First-principles data

Task: estimate the DFT (PBE) result for KAlSi [P4/nmm].
Answer: net magnetization 0.0 Bohr magnetons per atom

Q: What does DFT (r2SCAN) give for Pt2 Si2 Yb1 [I4/mmm]?
A: The cell volume per atom is 17 Å³/atom.

Task: estimate the VASP (HSE06 single points, Freysoldt) result for a 4-coordinated vacancy neighboring one dopant atom in Sn-doped polar HfO2 for Δμ(O) = −2 eV (remark: Fermi level 2 eV below the conduction edge).
Answer: ΔEf 3.27 eV

Q: What does DFT (r2SCAN) give for B2 Ir2 Rb1(0 0 1) surface [I4/mmm]?
A: The surface energy per unit area is 0.4 J m⁻².

Task: estimate the DFT (r2SCAN) result for O5 P1 Re1 [P4/n] (spin-unpolarized).
Answer: heat of formation -1.9 eV atom⁻¹

Task: estimate the DFT (PBE) result for Ga2 Ir1 Li1 [Fm-3m].
Answer: mass density 9.94 g/cm3, signed distance to the hull of all other phases (positive above) -68 meV atom⁻¹, cohesive energy Ec 4.03 eV atom⁻¹ and N(EF) 0.41 per eV per atom

Task: estimate the r²SCAN+D4 result for lanthanum sulfoiodide [P4/nmm].
Answer: mass density 5.36 g/cm3 and signed distance to the hull of all other phases (positive above) 22 meV atom⁻¹
Experimentally, LaSI (orthorhombic, Pbca) has a density of 5.18 g/cm³ (X-ray density).

Task: estimate the DFT (r2SCAN) result for Ac1 Mg2 Pd2 [I4/mmm].
Answer: net magnetization 0.0 Bohr magnetons per atom

Task: estimate the DFT (PBEsol) result for KVO2(OH)2 [P212121] (compare: mixture).
Answer: Eg (PBEsol) 3.59 eV

Task: estimate the DFT (r2SCAN) result for Cs1 F7 In1 Sc1 [Pmma].
Answer: net magnetization 0.0 Bohr magnetons per atom

Q: What does r²SCAN+rVV10 give for Ag1 Br5 K4 [R-3m]?
A: The theoretical Eg is 3.2 eV.

Task: estimate the DFT (r2SCAN) result for Ga1 Li1 N4 Si2 [I-42m].
Answer: K0 202 GPa